Calculations on B_Si–Al_Si in 4H-SiC (4H polytype, charge 0, Cs symmetry, local vibrational mode: the 3rd highest of 3, mostly of atoms other than the defect's B, in a phonon gap) with DFT-r2SCAN (remark: the structure may be metastable in r2SCAN) yield a kinetic energy fraction of the mode localized on a C neighbor at 1.61 Å from the defect B of 0.53, a modal KE fraction (nearby Si, higher value of 2) of 0.09, a kinetic energy fraction of the mode localized on a C neighbor at 1.68 Å from the defect B of 0.07, a normalised kinetic energy distribution (KED) weight of the Si atom contributing less to the mode out of 2 nearby of 0.07 and a kinetic energy fraction of the mode localized on a C neighbor at 1.66 Å from the defect B of 0.05.
Calculations on O_i–C_Si in low quartz (SiO2) (charge 0, C1 symmetry, local vibrational mode: the 4th highest of 5, in a phonon gap) with DFT-r2SCAN yield a squared amplitude of the normalised mass-weighted eigenvector on one O atom at a distance of 1.39 Å from the defect C of 0.03.
Calculations on H_i–V_As in AlAs (charge -2, Cs symmetry, local vibrational mode: the 3rd highest of 4, a bend or wag of H across its bonds to Al and Al) with DFT-r2SCAN (remark: less sure, as it changed much in a smaller cell) yield a fraction of the mode's kinetic energy localized on the defect's H atom of 0.69, a squared amplitude of the normalised mass-weighted eigenvector on one Al atom at a distance of 1.62 Å from the defect H of 0.13, a squared amplitude of the normalised mass-weighted eigenvector on one Al atom at a distance of 1.83 Å from the defect H of 0.04, a kinetic energy fraction of the mode localized on an Al atom near the defect of 0.03 and an angle of the mode eigenvector to a ⟨100⟩ axis at the defect's hydrogen atom of 23 °.
Calculations on C on Al's site next to Ga on Al's site in α-Al2O3 (space group R-3c) (charge +1, C1 symmetry, local vibrational mode: the 2nd highest of 3) with DFT-r2SCAN yield a fraction of the mode's kinetic energy localized on the defect's C atom of 0.75, a mode kinetic energy fraction on O at 1.30 Å from the defect C atom (higher value of 2 such neighbors) of 0.12, a mode kinetic energy fraction on O at 1.30 Å from the defect C atom (lower value of 2 such neighbors) of 0.09 and a vibration angle of the defect's C atom with respect to the c-axis of 90 °.
Calculations on N_i–Se_Si in Si (charge +1, Cs symmetry, local vibrational mode: the 3rd highest of 3, mostly of atoms other than the defect's N) with DFT-r2SCAN yield a kinetic energy fraction of the mode localized on a Si neighbor at 1.76 Å from the defect N of 0.50, a kinetic energy fraction of the mode localized on a Si neighbor at 1.73 Å from the defect N of 0.19, a kinetic energy fraction of the mode localized on a Si neighbor at 1.71 Å from the defect N of 0.16 and a fraction of the mode's kinetic energy localized on the defect's N atom of 0.07.
With DFT-r2SCAN, we obtain for C_Si–Al_Si in β-Si3N4 (space group #176) (charge 0, C1 symmetry, local vibrational mode: the highest of 3) a fraction of the mode's kinetic energy localized on the defect's C atom of 0.64, a squared amplitude of the normalised mass-weighted eigenvector on one N atom at a distance of 1.36 Å from the defect C of 0.23, a squared amplitude of the normalised mass-weighted eigenvector on one N atom at a distance of 1.39 Å from the defect C of 0.04, a squared amplitude of the normalised mass-weighted eigenvector on one N atom at a distance of 1.41 Å from the defect C of 0.02 and a vibration angle of the defect's C atom with respect to the c-axis of 42 °.
Calculations on H_i–F_i in GaN (charge 0, Cs symmetry, local vibrational mode: the 3rd highest of 8, a bend or wag of H across its bond to N) with DFT-r2SCAN (remark: may lie within the host's longitudinal optical band) yield a fraction of the mode's kinetic energy localized on the defect's H atom of 0.60, a squared amplitude of the normalised mass-weighted eigenvector on one N atom at a distance of 1.01 Å from the defect H of 0.24 and a vibration angle of the defect's H atom with respect to the c-axis of 89 °.
With DFT-r2SCAN, we obtain for Sr_Hf–C_O in ZrHfO4 (space group #7) (polar orthorhombic phase, Hf and Zr in alternate (001) planes, charge +4, at a 3-fold site of O, C1 symmetry, local vibrational mode: the highest of 5, mainly a stretch of O-C) (remark: the structure changed as it relaxed) a fraction of the mode's kinetic energy localized on the defect's C atom of 0.73, a squared amplitude of the normalised mass-weighted eigenvector on one O atom at a distance of 1.27 Å from the defect C of 0.20, a squared amplitude of the normalised mass-weighted eigenvector on one O atom at a distance of 1.28 Å from the defect C of 0.04 and a squared amplitude of the normalised mass-weighted eigenvector on one O atom at a distance of 1.29 Å from the defect C of 0.03.
With DFT-r2SCAN, we obtain for Sn_Ga–C_O in monoclinic Ga2O3 (charge +1, at a 3-fold site of O and a 6-fold site of Ga, Cs symmetry, local vibrational mode: the only one, mainly a stretch of Sn-C) (remark: may lie within the host's longitudinal optical band) a fraction of the mode's kinetic energy localized on the defect's C atom of 0.89.
With DFT-r2SCAN, we obtain for H_i–Zr_Hf in monoclinic HfO2 (charge -1, C1 symmetry, local vibrational mode: the 3rd highest of 3) a fraction of the mode's kinetic energy localized on the defect's H atom of 0.79, a squared amplitude of the normalised mass-weighted eigenvector on one O atom at a distance of 2.17 Å from the defect H of 0.09 and a squared amplitude of the normalised mass-weighted eigenvector on one O atom at a distance of 2.24 Å from the defect H of 0.07.
Calculations on Al on Zn's site in InGaZnO4 (space group P2/m) (Ga and Zn ordered in rows, charge +1, Cs symmetry, local vibrational mode: the highest of 2) with DFT-r2SCAN (remark: may lie within the host's longitudinal optical band) yield a mode kinetic energy fraction on O at 1.79 Å from the defect Al atom (higher value of 2 such neighbors) of 0.32, a fraction of the mode's kinetic energy localized on the defect's Al atom of 0.30 and a mode kinetic energy fraction on O at 1.79 Å from the defect Al atom (lower value of 2 such neighbors) of 0.21.
Calculations on Nb on Zr's site next to interstitial H in monoclinic ZrO2 (space group P21/c) (charge 0, C1 symmetry, local vibrational mode: the highest of 3, mainly a stretch of Nb-H) with DFT-r2SCAN yield a fraction of the mode's kinetic energy localized on the defect's H atom of 0.99.